DFT results

r2SCAN+rVV10 with HSE06 band edges predicts that GdFeO3-type SrRuO3(010) deposited on monoclinic InGa3N4(010) [wurtzite (11-20)] (remark: this method failed a lab check: a barrier's change between two metals on one substrate) has an electron barrier of 0.82 eV and a hole barrier of 1.37 eV.
r2SCAN with HSE06 band edges gives the ZnO(000-1)–PdH interface (remark: this method failed its lab check) an electron barrier of 0.31 eV and a hole barrier of 2.19 eV.
r2SCAN with hybrid band edges gives a Ta0.9Be0.1O2.35/GaN stack (remark: a learned potential made the glass) a hole barrier of 1.049 eV.
r2SCAN+rVV10 gives the BeAl2O4(100)–Cu3Au(111) interface a spacing of 1.96 Å.
r2SCAN+rVV10 predicts that Pb(111) on HfO2(101) (tetragonal zirconia structure) has a spacing of 2.75 Å.
r2SCAN with HSE06 band edges gives the 4H-SiC(000-1)–LuB2 interface (remark: this method failed its lab check) an electron barrier of 1.08 eV and a hole barrier of 2.06 eV.
r2SCAN+rVV10 predicts that tetragonal In2S3(001) with an anti-ThCr2Si2-type Gd2BiO2(001) overlayer (remark: this method failed a lab check: work of separation) has a work of separation of 2.32 J/m².
r2SCAN+rVV10 with HSE06 band edges predicts that tetragonal Pd4S(100) deposited on tetragonal BaSrTi2O6(100) [perovskite (110)] (remark: this method failed a lab check: a barrier's change between two metals on one substrate) has an electron barrier of 0.20 eV and a hole barrier of 3.10 eV.
r2SCAN meta-GGA predicts that HfO2 with a crystalline TaC overlayer, with 4.5 O/nm² at the interface (remark: a learned potential made the glass) has a work function of the parted electrode of 6.834 eV.
r2SCAN with HSE06 band edges predicts that the Si(001)–NiSi2 interface, with Al segregated at the interface (remark: this method failed its lab check) has an electron barrier of 0.39 eV and a hole barrier of 0.73 eV.
r2SCAN meta-GGA predicts that Zn in place of Ga at the interface of HfN(111) on GaN(0001) (2.85×10¹⁴ per cm²) (remark: another sort of site lies lower; a lone dopant may differ; an idealized interface; this method failed its lab check on Si and Ge) has an energy relative to the main interface site (in place of Ga, in the interior of GaN) of 1.15 eV, an energy relative to the main interface site (in place of Ga, in the fifth atomic layer of GaN) of 0.84 eV, an energy relative to the main interface site (in place of Ga, in the third atomic layer of GaN) of 0.56 eV, an energy relative to the main interface site (in place of Ga, in the first atomic layer of GaN) of 0.00 eV and an energy relative to the main interface site (in place of Hf, in the second atomic layer of HfN) of -0.37 eV.
r2SCAN+rVV10 predicts that Ni(111) on BaO(001) (rock salt structure) (remark: this method failed a lab check: a work of adhesion's change between two substrates) has a work of separation of 1.02 J/m², a work of adhesion (at most twice the metal's surface energy) of 1.02 J/m² and a contact angle of 126 degrees.
r2SCAN meta-GGA gives aluminum replacing silicon at the interface between Er3Si5(11-21) and Si(001) (sheet concentration of 1.69×10¹⁴ atoms/cm²) (remark: another sort of site lies lower; an idealized interface; this method failed its lab check) a segregation energy (from the interior of Si) of -1.03 eV, a segregation energy (from the interior of Er3Si5) of 0.13 eV, a partition energy (inside Er3Si5 less inside Si) of -1.16 eV and a shift of the electron barrier (doped less clean) of -0.04 eV.
r2SCAN meta-GGA gives ZrO2 with a Ti3Pd overlayer (remark: a learned potential made the glass; this method failed a lab check: effective work function on HfO₂) an effective work function of 3.782 eV.
r2SCAN+rVV10 predicts that zircon-type HfSiO4(101) with a rhombohedral NaN3(01-12) overlayer has a work of separation of 1.22 J/m², a shortest distance across of 2.14 Å and an interface dipole of 0.27 eV.
r2SCAN+rVV10 with HSE06 band edges predicts that Pnma ThS2(001) on R-3m Bi2Se3(0001) has a valence offset (film less substrate) of 0.70 eV.
r2SCAN+rVV10 gives orthorhombic CuSbS2(001) with a cubic LaS(100) overlayer (remark: this method failed a lab check: work of separation) a work of separation of 1.71 J/m².
r2SCAN meta-GGA gives the ZnO(10-10)–RhGa interface an interface energy of 1.24 J/m².
r2SCAN+rVV10 predicts that the C-terminated MoC(0001)–Ba(110) interface has a work of separation of 3.29 J/m², a work of adhesion (at most twice the metal's surface energy) of 0.80 J/m², a contact angle of 0 degrees and a spacing of 2.01 Å.
r2SCAN+rVV10 gives cubic CdSe(110) with a cubic Y2O3(110) overlayer a work of separation of 0.65 J/m², a shortest distance across of 2.20 Å and an interface dipole of -1.47 eV.
r2SCAN meta-GGA gives HfO2 with a Tl3La overlayer (remark: a learned potential made the glass; this method failed a lab check: effective work function on HfO₂) an effective work function of 3.397 eV.
r2SCAN meta-GGA gives the SiGe(110)–Hf4CuSi4 interface an interface energy of 0.77 J/m².
r2SCAN+rVV10 gives cubic Rb2Se(111) with an orthorhombic AuSn4(001) overlayer a shortest distance across of 2.77 Å and an interface dipole of 2.61 eV.
HSE06+SOC gives InP/In0.75Al0.25P on InP(001) an electron barrier from the first layer into the second of 0.330 eV, a hole barrier from the first layer into the second of 0.044 eV, a calculated first layer's gap of 1.384 eV and a calculated second layer's gap of 1.759 eV.
r2SCAN+rVV10 predicts that L12 VRh3(110) with a cubic TiRu(110) overlayer has a work of separation of 4.68 J/m², a shortest distance across of 2.38 Å and a contact potential of 0.28 eV.
r2SCAN with HSE06 band edges predicts that the AlAs(001)–Os interface (remark: this method failed a lab check: a barrier's change between two contacts on one III–V crystal; this method failed a lab check: a barrier's change between two nitrides or other such compounds on Si or Ge) has an electron barrier of 1.11 eV and a hole barrier of 0.88 eV.
r2SCAN+rVV10 with HSE06 band edges gives SiC(110) [F-43m]/polar orthorhombic ZrO2(110) a valence offset (film less substrate) of 2.45 eV and a conduction offset (film less substrate) of -0.83 eV. Experimentally, the interface of SiC with ZrO2 has a conduction band offset of 1.6 eV (ZrO2's edge is the higher, film, SiC is 4H polytype).
r2SCAN+rVV10 gives hexagonal BeO(11-20) with a tetragonal NbAs(101) overlayer a shortest distance across of 2.37 Å and an interface dipole of 0.56 eV.
r2SCAN with hybrid band edges gives a TiN0.19O1.71/GaN stack (remark: a learned potential made the glass; this method failed a lab check: barrier for electrons) an electron barrier of 0.40 eV.
r2SCAN+rVV10 predicts that Pmmn Cu3Sn(001) on P42/mnm GeO2(101) (remark: this method failed a lab check: work of separation) has a work of separation of 0.94 J/m².
r2SCAN+rVV10 predicts that tetragonal LaCuOS(101) with a cubic Mg2Sn(111) overlayer has a work of separation of 0.94 J/m², a shortest distance across of 2.03 Å and an interface dipole of -0.06 eV.
r2SCAN with HSE06 band edges predicts that the Si(111)–RhSn2 interface (remark: this method failed its lab check) has an electron barrier of 0.64 eV and a hole barrier of 0.48 eV.